{"compound": "KTlI2", "space_group": "R3m", "method": "r²SCAN", "low-frequency dielectric constant": 9.3}
{"compound": "In2ScLaN4", "space_group": "C2/m, monoclinic", "system": "in the YScIn2N4 lattice", "method": "DD-r2SCANH", "calculated VBM–CBM gap [eV]": 2.73}